DFT results

Task: estimate the DFT-PBEsol result for BaAg2MnTe4 [I222].
Answer: magnetic moment per atom 0.43 Bohr magnetons per atom

Task: estimate the OFR2 result for MnFe8Ni3 [Pmmm].
Answer: magnetic moment per atom 2.24 Bohr magnetons per atom

Q: What does DFT-PBEsol give for MnFeGe [Pmmn] (under 2 GPa)?
A: The magnetic moment per atom is 1.57 Bohr magnetons per atom.

Q: What does DFT-r2SCAN give for NpCo2Si2 [I4/mmm] (remark: not the ground state)?
A: The magnetic moment per atom is 0.80 Bohr magnetons per atom.